Calculations on the gas-phase oxidative addition TaHCp2 + N2H4 → TaH(NH2)2Cp2 with ωB97M-V//ωB97X-D3(BJ) (remark: this method missed its lab check on transition metals' reaction enthalpies; strong spin-orbit coupling is left out) yield an enthalpy change of the reaction at 298 K of -251.2 kJ mol⁻¹, a reaction Gibbs energy ΔrG at 100 °C and 1 bar of -183.4 kJ mol⁻¹, a reaction Gibbs energy ΔrG at 200 °C and 1 bar of -165.8 kJ mol⁻¹, a reaction Gibbs energy ΔrG at 300 °C and 1 bar of -148.5 kJ mol⁻¹ and a reaction Gibbs energy ΔrG at 400 °C and 1 bar of -131.5 kJ mol⁻¹. With DFT (r2SCAN), we obtain for amorphous Ta40W35Si25 with one added Bi atom (inserted into the largest voids, then relaxed, average over sites) (remark: a learned potential made the glass) an electrons lost by Bi at its resting site (Bader analysis) of -0.46 e, a Bi Bader volume at the local minimum of 22.1 Å3, an atomic magnetic moment of Bi at a local energy minimum of 0 μ_B and a relaxed NN distance around Bi of 2.70 Å. Calculations on the removal of one surface atom as SiF(g) on initially bare Si(111), with adatoms and rest atoms (2×2), after adsorbing 0.7 HF per nm² (1.53 nm² cell) with HSE06//r2SCAN+rVV10 (remark: not checked against measurements; a rebuilt layer, which a real surface needn't reach; an upper bound) yield a lowest-energy removal cost among the sites examined, any ligands taken off the surface of 6.19 eV. Calculations on a twofold-coordinated O with a dangling bond (bonded to two Hf) near the a-HfO2/monolayer-WS2 interface (1.5 Å into the amorphous HfO2 from interface 2, total charge 0, reaction: O-H → bare O + H on a nearby anion) with RPBE + transition-state theory with a kT/h prefactor (remark: one path at one site in one model; not checked against measurements) yield a decadic logarithm of the forward rate constant in 1/s, corrected for zero-point energy, at 125 °C of 9.2 and a decadic logarithm of the forward rate constant in 1/s, corrected for zero-point energy, at 400 °C of 10.9. Calculations on an O vacancy with added 2 H near the interface of La-doped HfO2/SiO2 on Si(001) (0.2 Å into the amorphous HfO2 from interface 2, the first interface of SiO2 with HfO2) with hybrid DFT (HSE06) (remark: one site in one model) yield a total spin magnetisation in charge state +2 of 0.00 μ_B. Calculations on Zn2SnO4 (P4122) with Ga on 3.12% of the Zn sites (7.7×10²⁰ cm⁻³) (periodic array of neutral dopants, site beside 6 O, at the undoped r2SCAN lattice, site symmetry 2) with DFT (r2SCAN) (remark: not checked against measurements; another form is close in energy, and other methods may prefer it) yield a difference in Fermi level depth in the conduction band (with SOC minus without, undoped host, rigid bands, equal electron count) of 0.000 eV. Calculations on an H atom (neighbours Ga at 1.59 Å (which has 3 O); nearest O at 2.56 and 2.75 Å) at an O vacancy holding one H (charge -1; as H on metal; the missing O was bonded to 2 In and 1 Ga; nearest metals Ga at 2.0 Å, In at 2.4 Å, In at 2.4 Å, Zn at 3.1 Å and Ga at 3.1 Å) in amorphous mixed oxide of indium, gallium and zinc in the atomic proportions 2:1:3 with LAK on r2SCAN geometries (remark: such values missed their lab check, which had only other elements; a learned potential made the glass; it may ionize in a larger cell; metals trap two of the electrons, and in HSE06 such forms are almost never as stable as charge +1; includes a lasting rearrangement of the glass) yield a ²H QCC (C_Q) of 0.075 MHz and an electric-field-gradient (EFG) asymmetry η of 0.10. With r2SCAN on HSE06 geometries, we obtain for a defect pair of a Mg dopant on a B site and a C dopant on a N site (Mg_B–C_N) in h-BN (space group P63/mmc) (at the measured lattice, charge +1, spin 1/2, about Cs symmetry, nucleus: N with 3 B at 1.44 to 1.45 Å, 2.45 Å from the atom with the most spin, mean of 2 alike, the lower in isotropic coupling's size of 2 such) (remark: in a test radical the isotropic part was over 25% off the all-electron value) a ¹⁴N isotropic hyperfine coupling constant of 6.57 MHz and a nitrogen-14 anisotropic hyperfine parameter (A∥ − a)/2 of 2.02 MHz. Calculations on Sb on N's site in Ta2N (space group P-31m) (the lowest of the inequivalent sites, rich limits set by the pure elements or spontaneous vacancies, ignoring other compounds) with RPBE on r2SCAN geometries (remark: not checked against measurements) yield a solution energy of Sb under Ta-rich conditions, relative to bulk Sb of 6.85 eV and a solution energy of Sb under N-rich conditions, relative to bulk Sb of 9.20 eV. With DLPNO-CCSD(T)/CBS//B3LYP-D4 plus ωB97M-V/SMD solvation, we obtain for the aqueous reaction H3PO4 + [SiF3(OAl(OH)3)]⁻ → SiF3(OP(O)(OH)2) + [Al(OH)4]⁻ (1 mol dm⁻³ in pure water, undissociated forms, no explicit solvent) (remark: checked against only a few measurements) a ΔrG(25 °C) of 65.2 kJ mol⁻¹. With rev-vdW-DF2 on r2SCAN+rVV10 geometries, we obtain for the reaction Si-O + H2 → Si-H + H-O of one molecule with one Si-O bond in amorphous phase of Si4O5N2 (representative scissile bond of 1.65 Å, attacked Si center bearing 2 O and 2 N, departing O 2-fold coordinated by Si with a bond angle of 139°) (remark: not checked against measurements; a learned potential made the glass) an E(pre-reaction complex) − E(empty glass) − E(free molecule) of 0.18 eV. With PBEsol on r2SCAN geometries, we obtain for an B atom occupying an Ta site in amorphous Ta75Si25 (site-averaged) (remark: not checked against measurements; a learned potential made the glass; some hops differ from the host atom's; sites were chosen for an easy hop of the host's atom) an attractive interaction energy with a neighbouring Ta vacancy (negative if repulsive) of -0.12 eV and a difference in vacancy-mediated diffusion activation energy from Ta self-diffusion, taken as barrier difference less vacancy binding energy of 0.73 eV. Calculations on an In atom (neighbours O at 2.09, 2.14, 2.16, 2.21 and 2.47 Å; H at 1.96 Å; nearest metal Zn at 2.97 Å; 1.96 Å from the defect) at interstitial H (charge -1; as H on metal; nearest metals In at 2.0 Å, In at 2.0 Å, Ga at 2.6 Å, Zn at 3.2 Å and In at 3.3 Å) in amorphous mixed oxide of indium, gallium and zinc in the atomic proportions 2:3:1 with r2SCAN ΔSCF (remark: not checked against measurements; a learned potential made the glass; usually not the lowest form at this charge; without the cell's charged background, about 0.2 eV higher per unit of positive charge) yield an In 3d chemical shift in binding energy, referenced to the average of all In sites in the defect-free film of -0.19 eV. With r2SCAN+rVV10, we obtain for the reaction Si-O + H2S → Si-SH + H-O of one molecule with one Si-O bond in organosilica glass (SiCOH) with Si:CH3 = 3:1 (model composition Si30C10O55H30) (for one representative 1.62 Å Si–O bond, attacked Si coordinated by 4 O, leaving O by 2 Si, Si–O–Si angle 137°) (remark: the glass is a bond-switching model; the attacked bond doesn't fully break) a ΔZPE of reaction (vs. free molecule + bare glass) of 0.16 eV. Calculations on V_Si-mediated S_Si diffusion in 4H-SiC (path: the lowest for long-range travel within one plane, charge +1) with DD-r2SCAN (remark: a rival form or path lies close; the supercell may bias an open shell's anisotropy; not checked against measurements) yield a lowest principal value of the elastic dipole difference, saddle point minus orientation-averaged ground state (positive = expansive) of -1.1 eV, a middle eigenvalue of ΔP = P_saddle − ⟨P_ground state⟩, with ⟨ ⟩ the average over orientations (positive for lattice expansion) of 5.2 eV and a highest principal value of the activation elastic dipole tensor (saddle point minus orientation-averaged ground state, positive for expansion) of 31.3 eV. With hybrid DFT (HSE06), we obtain for Pt on Ga's site in Ga7AlAs8 (space group F-43m) (an ordered alloy, on the 4a site with 4 As neighbours at a mean 2.46 Å) a free-to-bound emission linewidth at 300 K (hole capture in charge state -1) of 0.18 eV. Calculations on an B atom replacing Si at the coincident-lattice interface between orthorhombic Pnma NiSi(010) and TaN(0001) of WC structure type with Ta termination (areal solute density 1/1.42 nm⁻², commensurate 5:19 surface cells, θ = 7.4°, ε(TaN) = 3.5%, -3%) with DFT (r2SCAN) (remark: not checked against measurements; an idealized interface, with no sites tried inside the TaN; the solute relaxes over 1 Å off that site) yield a solute binding energy at the most stable site relative to a substitutional site in bulk NiSi, negative if bound of -0.83 eV. With rev-vdW-DF2//r2SCAN+rVV10, we obtain for the etch step *AlF + HCl(g) → *AlF-Cl + H (on 1 N), where Cl is shared with Al (HCl splitting its H-Cl bond) on AlN(0001) at 0.75 monolayer F coverage (per outermost Al atom) (at a site with one Al that starts bonded to F at 1.67, N at 1.91, N at 1.93 and N at 1.93 Å, 1.00 nm² cell) (remark: not checked against measurements; a higher saddle may lie on the way; a lower path may exist; the molecule first splits at other atoms; the polar slab has an unscreened field; the saddle covers only a later part of the step) an intrinsic activation barrier (referenced to the adsorbed reactants) of 1.33 eV and a transition-state energy relative to the separated reactants of 0.37 eV. With rev-vdW-DF2, we obtain for an ordered monolayer of the thiol C2H6S (R-SH → RS* + ½ H2, R = ethyl) on unmodified iridium (111) (coverage 4.49 molecules nm⁻², 2 per surface cell) (remark: this kind of calculation missed its lab check) a molecular layer thickness, taken as the vertical distance from the uncoated surface's top atom to the layer's top atom, H not counted of 4.0 Å. Calculations on gaseous CH2FCN (name: fluoroacetonitrile) with binary-encounter-Bethe (BEB) theory on G0W0 levels//ωB97X-D3(BJ) (remark: not checked against measurements) yield a Maxwellian-averaged ionization rate coefficient at an electron temperature of 2 eV of 3.8e-17 m³/s, a Maxwellian-averaged ionization rate coefficient at an electron temperature of 3 eV of 5.1e-16 m³/s, a Maxwellian-averaged ionization rate coefficient at an electron temperature of 5 eV of 4.9e-15 m³/s and a Maxwellian-averaged ionization rate coefficient at an electron temperature of 10 eV of 3.3e-14 m³/s. Calculations on the reaction SiH2I2* → SiHI2* + H* on Ni-terminated δ-Ni2Si(100) (axes b < a < c) precovered with 2.9 CH2CHCH2 per nm² (1.05 nm² surface supercell) with RPBE//rev-vdW-DF2 (remark: the layer rearranges into a higher form than its reference, and a lower one may exist; the top lies below the separated reactants or products) yield an activation energy of the reverse reaction from the separately adsorbed products of -0.06 eV, a transition-state level on the energy profile, with the gas-phase reactant as zero of 0.04 eV and a ΔΔE_TS (covered − clean, each vs. gas phase) of 1.46 eV. Calculations on bismuth at the [1-10] tilt Σ11 (332) symmetric coincidence-site-lattice grain boundary in FCC Cu (one solute per 1.20 nm² of boundary area) with DFT (r2SCAN) (remark: only its sign was checked against measurements) yield a free-surface minus interface segregation energy per solute atom (Rice-Wang, negative = embrittling), with the most stable site on either fracture surface of -2.06 eV and a ΔW_sep (solute at its lowest-energy fracture-surface site) of -0.28 J m⁻². Calculations on one impact of a neutral 50 eV Ar atom on hydroxylated monoclinic HfO2(001), with 7.6 bridging OH per nm², after adding 7.6 HF per nm² (incident along the normal, aimed at a point 0.1 Å from the highest Hf atom, on a line that passes 0.70 Å from F at the top and 1.99 Å from H at the top, slab at 0 K, depths below the host's highest atom, negative above it) with r2SCAN molecular dynamics (remark: the total energy wasn't well conserved; one trajectory, not a mean) yield an increase in potential energy at t = 26.4 fs of 18.36 eV, an increase in potential energy at t = 41.7 fs of 20.39 eV, an increase in potential energy at t = 66.4 fs of 23.11 eV, an increase in potential energy at t = 91 fs of 22.54 eV, an increase in potential energy at t = 112.7 fs of 21.66 eV and an increase in potential energy at t = 134.3 fs of 22.16 eV. Calculations on a vanadium dopant on a Ga site in monoclinic Ga2O3 (charge 0, spin 1, on the Ga site with 6 O at a mean 2.00 Å, about Cs symmetry, nucleus: Ga with 6 O at 1.94 to 2.08 Å, 3.05 Å from the atom with the most spin, mean of 2 alike) with DD-PBE0 on HSE06 geometries yield a CQ(⁶⁹Ga) of 9.40 MHz and a net spin within the atom's Voronoi cell of 0.005 electrons.